Compound; Symmetry; Case; Method; Lattice thermal conductivity within one 100 nm grain (a) [W/(m K)]; Lattice thermal conductivity within one 100 nm grain (b) [W/(m K)]; Lattice thermal conductivity within one 100 nm grain (c) [W/(m K)]
tetragonal Sm4Si2O7S3; I4_1/amd, No. 141; for T = 600 K; r²SCAN; 1.0; 1.0; 0.80